According to ωB97M-V/SMD//B3LYP-D4, acetic acid-induced Al–N scission in Al(OH)₂(H₂O)-NHAl(OH)₂(H₂O) (a cluster mimicking AlN) in aqueous medium (with 3 extra explicit water molecules and 1 M etchant, route where the new group first attaches to the metal) (remark: this method missed its lab check; no saddle was found, so a constrained structure stands in for it; includes the metal's uptake of water; the metal may hold too few waters; forms with a further bridge, which can be much lower, were left out) has an electronic energy of the second saddle point (Al-N breaking) relative to the separated-reactant asymptote of -55.6 kJ/mol.